First-principles data

DFT-HSE06 gives the silver interstitial (Ag_{i}) in glassy O0.6667Hf0.1667Si0.1667 (averaged over sites) (remark: this method missed its lab check; a learned potential made the glass; only 2 of 6 sites gave a value) an E_vert(+1→+2) referenced to the valence band maximum of -0.47 eV and an energy separation from the vertical +1 → +2 level up to the conduction band edge of 6.49 eV.
r2SCAN with HSE06 band edges predicts that Li on Nb's site in Li3NbO4 (P2/c) (in the growth that favours it most) has a defect formation enthalpy with the Fermi energy at midgap of 2.71 eV.
DFT-r2SCAN predicts that the La-Rh-Ir-Pt compound La6Rh2IrPt (R3, no. 146) has an electric field gradient Vzz at Ir of -9.48 ×10²¹ V/m², an EFG asymmetry (Ir) of 0.00, a magnitude of e²qQ/h at the Ir site of 187 MHz, a highest ν_NQR(Ir) of 93.5 MHz, an electric field gradient Vzz at Pt of -11.4 ×10²¹ V/m² and an EFG asymmetry (Pt) of 0.00.
r2SCAN0 predicts that titanium tin carbide MAX phase has a ΔHf of -0.80 eV per atom.
DFT-HSE06 predicts that a zinc vacancy (V_{Zn}) in LiNbO3-type zinc tin trioxide (remark: further charges may be stable) has a (+2/+3) level relative to the valence band maximum of 0.48 eV, a (+1/+2) level relative to the valence band maximum of 1.00 eV and a (+1/+2) level's depth below the conduction band minimum of 2.14 eV.
DFT-r2SCAN predicts that Ca2AuZn3Ge4 (calcium gold zinc germanide) (P-4m2, no. 115) has a magnitude of e²qQ/h at the Au site of 107 MHz and a highest ν_NQR(Au) of 53.7 MHz.
r2SCAN with HSE06 band edges gives iron incorporated on the tantalum sublattice (Fe_{Ta}) in Sr3Ta6Si4O26 (P-62m, no. 189) (remark: further charges may be stable) a (-3/-2) level's depth below the conduction band minimum of 0.42 eV.
r2SCAN+U gives Mn3CrP6Te2O24 (P1) a ΔE to next VB (same spin) of 0.27 eV.
r2SCAN with HSE06 band edges predicts that Mg on Cu's site in sulvanite-type Cu3TaS4 (P-43m) has a number of unpaired spins in charge state -1 of 2.
r2SCAN+rVV10 predicts that NbAs (001) (I4_1md) deposited on Ba3W2O9 (11-20) (R-3c) (remark: this method failed a lab check: work of separation) has a separation work of 0.39 J/m^2.
HSE06 + spin-orbit coupling gives the junction between Al0.4375In0.5625P and In0.3125Ga0.6875As0.8125P0.1875 (substrate: InP(001)) a barrier height for electrons going from Al0.4375In0.5625P to In0.3125Ga0.6875As0.8125P0.1875 of -0.656 eV.
r2SCAN+rVV10 predicts that FeMo2O8(O2) (P-1, no. 2) has a me* of 18.00 m0.